formula  symmetry  system  functional  remark  result
ordered ZnSnAs0.5P1.5  #5  self-trapped electron polaron  DFT (r2SCAN)  no self-trapped carrier was found  self-trapping energy 0.00 eV
CaCu4Al8  I4/mmm  (101) surface, ending in Al over Cu2Al2  DFT (r2SCAN)  -  WF 4.40 eV
LiAlSi  F-43m  (311) surface, ending in half a plane of Si over Li, from the bulk band edges  DFT (r2SCAN)  -  E_vac − E_VBM 3.82 eV
Gd(NO3)(OH)2 (001) surface  #4  O (out of NO2) termination above NO (out of NO2) and O  r²SCAN+rVV10  -  outward displacement of the outermost O atoms relative to the slab centre 0.07 Å